Calculated properties

crystal	case	method	remark	initial-state Zn 1s binding-energy shift (relative to its element's mean in the defect-free film) [eV]	initial-state Zn 1s binding-energy shift (relative to the same atom without the defect) [eV]
amorphous Ga-Zn oxide (Ga:Zn = 1:2)	Zn atom (with a share of the trapped electrons; neighbours O at 1.93, 1.98 and 2.08 Å; nearest metal Zn at 2.43 Å; 1.8 Å from the defect) at an O vacancy (charge 0; the missing O was bonded to 1 Ga and 3 Zn; nearest metals Zn at 1.4 Å, Zn at 1.8 Å, Zn at 1.8 Å, Ga at 3.2 Å and Zn at 3.2 Å)	DFT (r2SCAN)	not checked against measurements; a learned potential made the glass; includes a lasting rearrangement of the glass; with the core hole its sign may differ	0.49	0.66
amorphous InGaZnO4	Zn atom (bonded to 4 O; 3.91 Å from the defect) at an O vacancy with one H 3.5 Å away (charge -1; as H on metal; the missing O was bonded to 3 In and 1 Ga; the metals nearest to the vacant site are In at 1.6 Å, In at 1.8 Å, In at 2.2 Å, Zn at 3.5 Å and Ga at 3.6 Å)	DFT (r2SCAN)	not checked against measurements; a learned potential made the glass; metals trap two of the electrons, and in HSE06 such forms are almost never as stable as charge +1; without the cell's charged background, about 0.2 eV higher per unit of positive charge; with the core hole its sign may differ	-0.09	-0.10
a-InZnO (In:Zn = 1:2)	Zn atom (bonded to 4 O; 2.84 Å from the defect) at an O vacancy holding two H (charge +2; as one H on metal and a hydroxyl; the missing O was bonded to 2 In and 2 Zn; nearest metals Zn at 1.9 Å, In at 2.4 Å, Zn at 2.7 Å, In at 2.7 Å and Zn at 3.1 Å)	DFT (r2SCAN)	not checked against measurements; a learned potential made the glass; without the cell's charged background, about 0.2 eV higher per unit of positive charge; with the core hole its sign may differ	0.27	0.18